Simulation summary

1. LuB3C3 (Pm-3n): r²SCAN volumetric mass density 7.45 g/cm^3, E$_{hull}$ (compound itself excluded from the hull) 344 meV per atom, cohesive energy per atom 6.59 eV/atom
2. GdCuPb intermetallic (P6$_{3}$mc): r²SCAN volumetric mass density 10.37 g/cm^3, E$_{hull}$ (compound itself excluded from the hull) 19 meV per atom, cohesive energy per atom 4.05 eV/atom, Fermi-level density of states 0.11 per eV per atom
3. WOCl$_{2}$ (C2/m): r2SCAN+rVV10 volumetric mass density 5.94 g/cm^3, E$_{hull}$ (compound itself excluded from the hull) -15 meV per atom, cohesive energy per atom 4.99 eV/atom, Fermi-level density of states 0.26 per eV per atom; vs experiment: WOCl2 (monoclinic): density = 5.92 g/cm³
4. Bi1 F6 Na1 (R-3, rhombohedral): GGA-PBE volumetric mass density 3.79 g/cm^3, E$_{hull}$ (compound itself excluded from the hull) -152 meV per atom, cohesive energy per atom 3.49 eV/atom
5. Th(SeO$_{3}$)$_{2}$ (C2/c): r2SCAN+rVV10 volumetric mass density 5.63 g/cm^3, cohesive energy per atom 5.19 eV/atom
6. PaCoSbAs (P4/nmm): GGA-PBE volumetric mass density 10.14 g/cm^3, E$_{hull}$ (compound itself excluded from the hull) 44 meV per atom, cohesive energy per atom 5.05 eV/atom, Fermi-level density of states 0.75 per eV per atom
7. Ti$_{2}$VC$_{3}$ (titanium vanadium carbide) (Immm): r²SCAN volumetric mass density 5.22 g/cm^3, E$_{hull}$ (compound itself excluded from the hull) 22 meV per atom, cohesive energy per atom 6.98 eV/atom, Fermi-level density of states 0.34 per eV per atom
8. CrO$_{3}$ (chromium oxide) (Ama2): r2SCAN+U+rVV10 volumetric mass density 3.02 g/cm^3; vs experiment: density = 2.81 g/cm³ (orthorhombic)
9. orthorhombic perovskite BiInO$_{3}$ (Pna2$_{1}$): r²SCAN volumetric mass density 8.73 g/cm^3, E$_{hull}$ (compound itself excluded from the hull) 29 meV per atom, cohesive energy per atom 4.18 eV/atom
10. Mg$_{3}$SiO$_{5}$ (R$\bar{3}$): r²SCAN volumetric mass density 2.74 g/cm^3, cohesive energy per atom 5.56 eV/atom
11. Pt$_{2}$Pb$_{3}$ intermetallic (P6$_{3}$/mmc): r²SCAN volumetric mass density 13.85 g/cm^3, E$_{hull}$ (compound itself excluded from the hull) -4 meV per atom, cohesive energy per atom 4.23 eV/atom, Fermi-level density of states 0.38 per eV per atom
12. LaIn$_{2}$ intermetallic (P6/mmm): r²SCAN volumetric mass density 7.21 g/cm^3, E$_{hull}$ (compound itself excluded from the hull) 16 meV per atom, cohesive energy per atom 3.56 eV/atom, Fermi-level density of states 0.54 per eV per atom
13. Cl<sub>2</sub>I<sub>2</sub>Th (No. 109): r2SCAN+rVV10 volumetric mass density 5.48 g/cm^3, cohesive energy per atom 4.28 eV/atom
14. YZnPSe (P6$_{3}$mc): r2SCAN+rVV10 volumetric mass density 4.88 g/cm^3, cohesive energy per atom 4.40 eV/atom
15. LaIr2P2 (P4/nmm): r²SCAN volumetric mass density 11.43 g/cm^3, cohesive energy per atom 6.12 eV/atom, Fermi-level density of states 0.37 per eV per atom
16. Ag$_{3}$AuO$_{2}$ (silver gold oxide) (R$\bar{3}$m): r2SCAN+rVV10 volumetric mass density 5.19 g/cm^3, cohesive energy per atom 3.01 eV/atom
17. PdPtBr$_{4}$ (palladium platinum bromide) (P$\bar{1}$): r2SCAN+rVV10 volumetric mass density 6.39 g/cm^3, E$_{hull}$ (compound itself excluded from the hull) 22 meV per atom, cohesive energy per atom 3.07 eV/atom
18. CaY3H4 (R-3m): GGA-PBE volumetric mass density 3.53 g/cm^3, E$_{hull}$ (compound itself excluded from the hull) 59 meV per atom, cohesive energy per atom 3.42 eV/atom, Fermi-level density of states 0.44 per eV per atom
19. IrSi$_{3}$P$_{3}$ (R3m): r²SCAN volumetric mass density 5.18 g/cm^3, E$_{hull}$ (compound itself excluded from the hull) 109 meV per atom, cohesive energy per atom 4.89 eV/atom
20. Co$_{4}$NiPt intermetallic (Amm2): r²SCAN volumetric mass density 11.74 g/cm^3, E$_{hull}$ (compound itself excluded from the hull) 34 meV per atom, cohesive energy per atom 4.92 eV/atom, Fermi-level density of states 0.55 per eV per atom
21. K$_{2}$Na$_{3}$TlO$_{4}$ (potassium sodium thallium oxide) (P2$_{1}$/m): r²SCAN volumetric mass density 4.15 g/cm^3, E$_{hull}$ (compound itself excluded from the hull) -14 meV per atom, cohesive energy per atom 3.16 eV/atom
22. ZrSiTe (P4/nmm): HSE06+D3 volumetric mass density 6.94 g/cm^3; vs experiment: density = 6.309 g/cm³ (tetragonal, X-ray density from lattice parameters)
23. SmHgIn$_{6}$ intermetallic (P4/mmm): r²SCAN volumetric mass density 8.46 g/cm^3, Fermi-level density of states 0.391 per eV per atom
24. Sc2CS (P63/mmc): r²SCAN volumetric mass density 3.62 g/cm^3, E$_{hull}$ (compound itself excluded from the hull) 6 meV per atom, cohesive energy per atom 6.20 eV/atom
25. Mg$_{2}$ScO$_{2}$(BO$_{3}$) (Pm): r²SCAN volumetric mass density 3.38 g/cm^3, E$_{hull}$ (compound itself excluded from the hull) 30 meV per atom, cohesive energy per atom 6.23 eV/atom
26. N$_{3}$S$_{4}$Br (P2$_{1}$/m): r2SCAN+D4 volumetric mass density 2.26 g/cm^3, E$_{hull}$ (compound itself excluded from the hull) 426 meV per atom
27. Cd$_{3}$GaSb$_{3}$ (cadmium gallium antimonide) (Pca2$_{1}$): r2SCAN+rVV10 volumetric mass density 6.51 g/cm^3, E$_{hull}$ (compound itself excluded from the hull) 45 meV per atom, cohesive energy per atom 2.26 eV/atom, Fermi-level density of states 0.12 per eV per atom
28. GdAl$_{3}$O$_{6}$ (gadolinium aluminum oxide) (P6$_{3}$/m): GGA-PBE volumetric mass density 5.20 g/cm^3, E$_{hull}$ (compound itself excluded from the hull) 156 meV per atom, cohesive energy per atom 6.25 eV/atom
29. K3SbSe4 (R3c): GGA-PBE volumetric mass density 3.38 g/cm^3, E$_{hull}$ (compound itself excluded from the hull) -9 meV per atom, cohesive energy per atom 2.84 eV/atom
30. KCo$_{2}$ScS$_{4}$ (potassium cobalt scandium sulfide) (P$\bar{3}$m1): r2SCAN+rVV10 volumetric mass density 3.37 g/cm^3, E$_{hull}$ (compound itself excluded from the hull) 60 meV per atom, cohesive energy per atom 4.64 eV/atom
31. LuSI (R$\bar{3}$m): GGA-PBE volumetric mass density 5.57 g/cm^3, E$_{hull}$ (compound itself excluded from the hull) 68 meV per atom, cohesive energy per atom 4.54 eV/atom; vs experiment: LuSI (hexagonal): density = 5.7 g/cm³ (X-ray density)
32. EuB$_{2}$S$_{4}$ (I422): r2SCAN+rVV10 volumetric mass density 3.85 g/cm^3, E$_{hull}$ (compound itself excluded from the hull) -20 meV per atom, cohesive energy per atom 4.99 eV/atom